Simulation summary

A Si substitutional on Ga complexed with a Zn vacancy (Si_{Ga}–V_{Zn}) in indium gallium zinc oxide (InGaZnO4) (P2/m) (Ga and Zn ordered in rows, charge -1, atom: O with 2 Ga at 1.83 to 1.96 Å and 1 Zn at 1.91 Å, 2.1 Å from the defect) was studied in PBEsol ΔSCF on r2SCAN geometries (remark: such values missed their lab check), where its oxygen 1s core-electron binding energy minus its value at the same site in the defect-free lattice equals -1.05 eV and its O 1s XPS chemical shift vs. the mean of all oxygen sites in the defect-free crystal equals -0.96 eV.